Computed values

* orthorhombic AlGaPSb (Pmm2), -2.4% uniaxial strain parallel to [010]: PBEsol on HSE06 bands + SOC (remark: doubtful) μp (⊥ stress, avg., 300 K) 392.6 cm2/V·s